monoclinic hafnium dioxide, (Ti_Hf–Zr_Hf) defect complex, charge -1, spin 1/2, about C1 symmetry, nucleus: Ti with 7 O at 2.03 to 2.32 Å, part of the defect and with the most spin / r2SCAN on HSE06 geometries / Voronoi spin population of the atom: 0.879 electrons